DFT results

Q: What does optB88-vdW//rev-vdW-DF2 give for the reaction cyclo[C(CH3)(SiCl)CHCHCHCH]* → cyclo[C(CH3)(Si)CHCHCHCH]* + Cl* on Si-terminated PtSi(011) (axes b < a < c) (remark: not checked against measurements; the surface itself rearranges)?
A: The energy of reaction with all species adsorbed separately is -0.20 eV.

Task: estimate the optB88-vdW//r2SCAN+rVV10 result for the reaction RuCp2 → C10H9Ru* + H* (by C-H scission; RuCp2 = bis(cyclopentadienyl)ruthenium) at a full inhibitor layer of (dimethylamino)trimethylsilane (bound by SiMe3(NMe2) → SiC5H14N* + ½ H2; 1.9 per nm²) on bare Ru(0001) (1.57 nm² cell) (remark: not checked against measurements; the inhibitors move aside, over an unknown barrier).
Answer: ΔEr for forming the adsorbed products from the non-interacting reactants -0.75 eV

Q: What does rev-vdW-DF2//r2SCAN+rVV10 give for the reaction H* + H* → H2(g) (recombinative desorption) at two neighbouring atoms of a step's edge (Si-H and Ge-H) on H-covered Si(001)-2×1 with unrebonded SB steps (4.73 nm² cell) (remark: not checked against measurements; a state with two lone dangling bonds may have a lower, spin-polarized form)?
A: The energy change of reaction up to the adsorbed products is 1.86 eV.

Q: What does rev-vdW-DF2 give for NbI₅* + H* → NbI₄* + HI* on Si-terminated NbSi₂(101̄2) (remark: this method puts whole depositions too far uphill; the surface itself rearranges)?
A: The energy of reaction with all species adsorbed separately is 0.33 eV.

Task: estimate the rev-vdW-DF2 result for cyclo[C(CH₂CH₃)CH₂CH₂CH₂CH]* -> cyclo[C(CH₂CH₃)CH₂CH₂CHCH]* + H* on Si-terminated CoSi₂(111) (remark: not checked against measurements).
Answer: energy of reaction with all species adsorbed separately -0.08 eV

Q: What does RPBE//r2SCAN+rVV10 give for the reaction H* + H* → H2(g) (recombinative desorption; both atoms leave one Si atom) with both atoms from the first of two neighbouring top atoms that aren't dimerised (SiH-H and SiH-H) on hydrogen-terminated Si(001)-2×1 surface, in-plane strain −3.0% (positive = tensile) (2.22 nm² supercell) (remark: not checked against measurements)?
A: The ΔE to the non-interacting products (reaction energy) is 1.21 eV, the energy change of reaction up to the adsorbed products is 1.23 eV and the E_des of the gaseous product is -0.02 eV.

Task: estimate the r2SCAN+rVV10 result for the reaction Al-O + H2O → Al-OH + H-O of one molecule with one Al-O bond in Al₂O₃ with an amorphous structure (for one representative 1.95 Å Al–O bond, attacked Al coordinated by 5 O, leaving O by 3 Al, at 98° and 121° to the breaking bond) (remark: this method missed its lab check on reaction energies; a learned potential made the glass; other bonds change too; the search is unsure in glasses with a metal; includes a lasting rearrangement of the glass).
Answer: reaction energy ΔE referenced to the isolated molecule and the bare glass, negative if favorable 0.82 eV

Task: estimate the r2SCAN+rVV10 result for the reaction Ru(dmbd)(CO)3 → Ru(dmbd)(CO)2* + CO* (Ru(dmbd)(CO)3 = tricarbonyl(2,3-dimethylbutadiene)ruthenium) at a full inhibitor layer of pyridine (bound by pyridine → C5H4N* + ½ H2; 4.7 per nm²), less one molecule per cell, on clean (111) surface of copper (surface cell area 1.48 nm²) (remark: not checked against measurements).
Answer: ΔEr for forming the adsorbed products from the non-interacting reactants -0.37 eV